* CdHg₂ZnS₄ (space group P3m1): PET-OMAD-S (machine-learned potential) shear modulus (VRH average) 17.84 GPa, aggregate Young's modulus Y (VRH) 48.78 GPa, C11 82.34 GPa, C12 51.02 GPa, C13 44.29 GPa, C33 110.4 GPa
* ZrSiN₂O (space group Cc): DFT (PBEsol) Debye temperature from elastic constants 493.1 K
* Ti₆AgAu (space group Pm3̄): PET-MAD-S 1.6 (machine-learned potential) shear modulus (VRH average) 65.48 GPa, aggregate Young's modulus Y (VRH) 167.2 GPa, highest Γ-point phonon frequency of the simulation cell 281.4 cm^-1, Ti₃Au–Ti₃Ag mixing energy (Pm3̄n endmembers as reference) 0.468 meV atom⁻¹, νH 0.277, polycrystalline P-wave velocity 5.365 km s⁻¹
* Ba₂HfOS₃ (space group Immm): DFT (PBEsol) (remark: without LO-TO splitting) highest Γ-point phonon frequency 386 cm^-1
* Pb6HgSe3Te4 (space group R3m): hybrid DFT (HSE06) computed Eg (direct) 1.176 eV, directional harmonic mean hole mass ⟨1/mh*⟩⁻¹ 0.237 m_e
* 3R-copper indium oxide, +1% uniaxial strain along [0001]: PET-MAD-S 1.6+D3(BJ) (machine-learned potential) strain energy per atom 1.020 meV atom⁻¹, uniaxial stress (tension positive) 2.494 GPa
* CrNi₂Ag (space group P4/mmm): MACE-MPA-0 (machine-learned potential) bulk elastic modulus 143 GPa
* HfAsP (space group P4/nmm): WC computed Eg 0.00 eV
* SnSi3 (space group R3m): DFT (r2SCAN) formation energy from the elements 0.14 eV per atom
* HfZr₄S₃Se₇ (space group P3m1): vdW-DF2 computed Eg 0.55 eV
* NBrCl (space group P1̄), +2.4% biaxial strain in the (100) plane: r²SCAN+D3(BJ) lowest zone-centre optic mode frequency (negative when imaginary) 25.27 cm^-1
* Li₂CdGeSe₂S₂ (space group P1): M06 computed Eg (direct) 3.852 eV
* LaTeO₃F (space group P1̄), +1% uniaxial strain along [100], other dimensions held: PET-OMat-S (machine-learned potential) strain energy per atom 0.669 meV atom⁻¹, uniaxial stress (tension positive) 0.997 GPa
* Cu₂AlS₃ (space group Cm): hybrid DFT (HSE06) electronic density of states near the Fermi level (within about 0.4 eV) 0.395 states/eV per atom
* La₂PtCu (space group Amm2), -3.6% biaxial strain in the (100) plane, other dimensions held: mBEEF electronic density of states near the Fermi level (within about 0.2 eV) 0.843 states/eV per atom, ⟨vF⟩ 3.936 10⁵ m/s
* Zr₂Ti₂Se₃S₅ (space group Cm): r²SCAN+D3(BJ) (remark: doubtful: the cells may differ in a second way, such as a distortion that only some of them made, so their differences needn't come from the stated change) highest Γ-point phonon frequency of the simulation cell 350.2 cm^-1